Computed values

With HSE06, we obtain for a Zn atom (bonded to 1 N at 1.93 Å and 3 O at 1.99 to 2.18 Å; bonded to the added N; 2.1 Å into the amorphous InGaZnO4 from the interface) at N on O's site with added H (charge 0; 0.6 Å into the amorphous InGaZnO4 from the interface) in a stack of amorphous SiO2 on amorphous InGaZnO4 (model 2) (remark: one small model of the interface) an intrinsic-atomic-orbital (IAO) charge of Zn (ground state) of 1.48 e. Calculations on a Zn atom (bonded to 4 O at 1.91 to 2.10 Å; 1.8 Å into the amorphous InGaZnO4 from the interface) in a stack of amorphous Al2O3 on amorphous InGaZnO4 with HSE06 (remark: one small model of the interface) yield an intrinsic-atomic-orbital (IAO) charge of Zn (ground state) of 1.52 e. With HSE06, we obtain for a Zn atom (bonded to 3 O at 1.86 to 1.93 Å; 3.3 Å from the defect's centre; 1.6 Å into the amorphous InGaZn4O7 from the interface) at an O vacancy with 2 N in place of 2 O beside it (charge 0; 1.3 Å into the amorphous Al2O3 from the interface) in a stack of a-Al2O3/a-InGaZn4O7 stack (remark: one small model of the interface; includes a wider rearrangement of the stack; atoms move off their sites) an intrinsic-atomic-orbital (IAO) charge of Zn (ground state) of 1.47 e. With HSE06, we obtain for a Zn atom (bonded to 4 O at 1.88 to 2.13 Å; 2.2 Å from the defect's centre; 4.3 Å into the amorphous InGa3Zn2O8 from the interface) at an O vacancy (charge +2; 2.5 Å into the amorphous InGa3Zn2O8 from the interface) in a stack of amorphous HfO2 on amorphous InGa3Zn2O8 (remark: one small model of the interface; includes a wider rearrangement of the stack) an intrinsic-atomic-orbital (IAO) charge of Zn (ground state) of 1.50 e. With HSE06, we obtain for a Zn atom (bonded to 4 O at 1.88 to 2.16 Å; 6.1 Å into the amorphous InGaZnO4 from the interface) in a stack of a-HfO2/a-InGaZnO4 stack (remark: one small model of the interface) an intrinsic-atomic-orbital (IAO) charge of Zn (ground state) of 1.50 e. Calculations on a Zn atom (bonded to 4 O at 2.04 to 2.13 Å; 1.9 Å from the defect's centre; 1.6 Å into the amorphous In3GaZn2O8 from the interface) at an O vacancy (charge 0; 1.6 Å into the amorphous In3GaZn2O8 from the interface) in a stack of amorphous HfO2 on amorphous In3GaZn2O8 with HSE06 (remark: one small model of the interface) yield an intrinsic-atomic-orbital (IAO) charge of Zn (ground state) of 1.44 e. Calculations on a Zn atom (bonded to 4 O at 1.92 to 2.09 Å; 2.3 Å from the defect's centre; 1.9 Å into the amorphous In3GaZn2O8 from the interface) at an O vacancy with added 2 H (charge +3; spin moment 1 μB; 1.9 Å into the amorphous In3GaZn2O8 from the interface) in a stack of amorphous Al2O3 on amorphous In3GaZn2O8 with HSE06 (remark: one small model of the interface; includes a wider rearrangement of the stack; the passivant doesn't stay bonded at the defect) yield an intrinsic-atomic-orbital (IAO) charge of Zn (ground state) of 1.51 e.